Calculated properties

Within r2SCAN+rVV10, Zn3S2F2 (P42/nmc) is found to have a computed bandgap energy of 2.6 eV.